Calculated properties

According to r2SCAN+rVV10//rev-vdW-DF2, the reaction Rh(Me-amd)(CO)2(g) + 5/2 O3(g) → Rh(s) + 2 HCN(g) + 3 CO(g) + 5/2 O2(g) + CH4(g) + 3/2 H2O(g) (Me-amd: N,N'-dimethylacetamidinate) (remark: this method missed its lab check, putting depositions too far uphill) has a ΔE_elec of reaction of -4.72 eV, a Gibbs free energy of reaction at 200 °C and 1 bar partial pressure of each gas of -9.64 eV, a Gibbs free energy of reaction at 300 °C and 1 bar partial pressure of each gas of -10.59 eV and a Gibbs free energy of reaction at 400 °C and 1 bar partial pressure of each gas of -11.52 eV. At the r2SCAN+rVV10//rev-vdW-DF2 level, the reaction Ru(dmpd)2(g) + 14 O2(g) → Ru(s) + 14 CO2(g) + 11 H2(g) (dmpd: 2,4-dimethylpentadienyl) (remark: this method missed its lab check, putting depositions too far uphill) shows a ΔE_elec of reaction of -52.63 eV, a Gibbs free energy of reaction at 200 °C and 1 bar partial pressure of each gas of -59.79 eV, a Gibbs free energy of reaction at 300 °C and 1 bar partial pressure of each gas of -60.95 eV and a Gibbs free energy of reaction at 400 °C and 1 bar partial pressure of each gas of -62.13 eV. At the RPBE//rev-vdW-DF2 level, the reaction MoCp(CO)2(NO)(g) + 2/3 CH3CH2OH(g) → Mo(s) + 5/6 CpH(g) + 1/6 CH2CHCCH(g) + 2/3 CH3CHO(g) + 3/2 CO2(g) + 2/3 HCN(g) + 1/6 N2(g) (remark: this method missed its lab check, putting depositions too far uphill) shows a ΔE_elec of reaction of 0.06 eV, a Gibbs free energy of reaction at 200 °C and 1 bar partial pressure of each gas of -1.67 eV, a Gibbs free energy of reaction at 300 °C and 1 bar partial pressure of each gas of -2.00 eV and a Gibbs free energy of reaction at 400 °C and 1 bar partial pressure of each gas of -2.32 eV. At the optB88-vdW//rev-vdW-DF2 level, the reaction 22/5 Al3Sc(s) + ScCp2Cl(g) → 33/10 Al4C3(s) + 0.03333 Sc2C3(s) + 1/3 ScCl3(s) + 5 ScH2(s) (remark: this method missed its lab check, putting depositions too far uphill) shows a ΔE_elec of reaction of -8.66 eV, a Gibbs free energy of reaction at 200 °C and 1 bar partial pressure of each gas of -7.99 eV, a Gibbs free energy of reaction at 300 °C and 1 bar partial pressure of each gas of -7.61 eV and a Gibbs free energy of reaction at 400 °C and 1 bar partial pressure of each gas of -7.24 eV.